Formula; Space group; Case; Theory; Remark; Result
ZrHfO₄; Pc; antimony substituting for hafnium (SbHf), total spin moment of 1 μB in the -2 charge state and 0 μB in the -3 charge state, with a metastable structure in the -3 charge state; DD-r²SCAN; "one charge is never the lowest (negative U); the same atoms are lower as another defect; such values missed their lab check"; Franck-Condon photoionization energy for electron release from charge -3 2.19 eV
monoclinic HfO2; P21/c; Mg on Hf's site next to interstitial H, net spin 1 μB at charge -2 and 0 μB at charge -3, in a metastable form at charge -2; HISS; "one charge is never the lowest (negative U); the pair isn't bound at some charges; such values missed their lab check"; Franck-Condon photoionization energy for electron release from charge -3 4.76 eV
4H-SiC; -; pair made of a carbon vacancy and germanium substituting for silicon (VC–GeSi), hk configuration, Si(h) and C(k) sites, total magnetic moment 1 μ_B for q = -1 and 0 μ_B for q = -2; DD-r²SCAN; such values missed their lab check; "Franck-Condon photoionization energy for electron release from charge -2 1.22 eV; Eem^vert (h⁺ capture, initial q = -2) 2.28 eV"